First-principles data

Formula & Space group & System & Method & Result \\
\hline
InGeBi & Cm & lattice fixed to that of InGeSb & PBEsol & average DOS within approximately ±0.2 eV of the Fermi level 0.413 states/eV per atom; Hill-averaged shear modulus GH 21.80 GPa; modulus of elasticity (Hill average) 59.45 GPa; ν (Hill average) 0.364; polycrystalline longitudinal sound velocity 3.340 km/s; transverse wave speed cT in a polycrystalline solid 1.546 km/s \\
LaLu3As4 & Cmmm & - & r2SCAN & average DOS within approximately ±0.2 eV of the Fermi level 0.073 states/eV per atom \\
Zr2MnIr2CuAl2 & P-4m2 & - & HSE06 & average DOS within approximately ±0.2 eV of the Fermi level 0.249 states/eV per atom \\
NbMoAl6 & P4/mmm & -3% strain applied along the [001] axis & r2SCAN+SOC & average DOS within approximately ±0.2 eV of the Fermi level 0.443 states/eV per atom; energy relative to the unstrained structure 10.68 meV per atom; uniaxial stress σ (positive in tension) -7.627 GPa \\
La2IrGe & P21/m & - & PBEsol & average DOS within approximately ±0.2 eV of the Fermi level 0.871 states/eV per atom \\
BaAuP & P-6m2 & +1% uniaxial strain along [0001] & PBEsol & average DOS within approximately ±0.2 eV of the Fermi level 0.185 states/eV per atom; energy relative to the unstrained structure 0.656 meV per atom; uniaxial stress σ (positive in tension) 0.749 GPa \\
Cr3W2 & C2/m & - & optB88-vdW & average DOS within approximately ±0.2 eV of the Fermi level 0.689 states/eV per atom \\
PbGe3Se6 & Pm & applied [100]–[010] shear of +6.75% & MVS & average DOS within approximately ±0.2 eV of the Fermi level 0.269 states/eV per atom \\